First-principles data

Within DFT-r2SCAN, a sheet of ordered PbTe0.25Se0.75 is found to have a calculated band gap E_g of 1.24 eV. Within rSCAN, the B2 caesium iodide (110) surface (19.1 Å slab) is found to have a calculated band gap E_g of 4.14 eV. Experimentally, bulk CsI (Pm-3m) has a band gap of 6.0 eV. Within DFT-PBE, the (110) surface of AlSb (F-43m) (19.8 Å film) is found to have a calculated band gap E_g of 0.69 eV. Experimentally, bulk AlSb (zincblende, F-43m) has a band gap of 1.65 eV. Within DFT (LDA), SeS (selenium monosulfide) (P4/mmm) is found to have a calculated band gap E_g of 0.00 eV. Within DFT-r2SCAN, ZnRh2O4 (Fd-3m) is found to have a calculated band gap E_g of 1.27 eV. As measured, it has a band gap of 2.1 eV (normal spinel, approximate; ligand-field gap). Within DFT-PBEsol, Mo4CoPtNi2 (P4/mmm) is found to have a calculated band gap E_g of 0.00 eV. Within DFT-r2SCAN, Al2In2BP5 (Cm) is found to have a calculated band gap E_g of 1.04 eV. A sheet of SnPt2Se6 (C2/m) (2 layers) was studied in DFT (LDA), where its calculated band gap E_g equals 0.41 eV.